## α-quartz SiO$_2$(0001) surface with 9.7 geminal silanols/nm², band of the Si-O stretch of O bonded to Hf and Si (mixed with the Hf-O stretch of O bonded to Hf and Si; one mode per cell) at the reacting site after the step O-H* + HfCl4 → O-HfCl3* + HCl, 1.4 nm² cell
r2SCAN+rVV10 results
remark: such values missed their lab check in r2SCAN+rVV10; the product may have lower forms
harmonic vibrational frequency: 1033 1/cm
harmonic wavenumber after deuteration (H → D): 1035 1/cm